SnPdSe4 [C2/m] by r2SCAN + SOC (remark: The undoped crystal's own electrons and holes change the coefficient by 10 μV/K or more up to 10¹⁹ per cm³ at 300 K, up to 10¹⁹ at 600 K and up to 10²⁰ at 900 K, and the second set's often at heavier doping and lower temperature too. Those values, of which some even have their sign reversed, hang on the gap, and on giving electrons and holes the same relaxation time. r2SCAN usually makes a gap too narrow. HSE06 gives these bands a gap of 0.32 eV) -> S (undoped, 300 K) -8 uV/K, S (undoped, 600 K) -18 uV/K, S (undoped, 900 K) -14 uV/K
perovskite NdRhO3 [Pnma] by DFT-r2SCAN -> maximum phonon frequency 628 cm^-1, maximum longitudinal phonon frequency at the Gamma point 628 cm^-1, mean vibrational frequency 332 cm^-1, ΘD from the first moment of the phonon DOS 638 K, largest phonon DOS gap 0 cm^-1, zero-point vibrational energy 61.8 meV atom⁻¹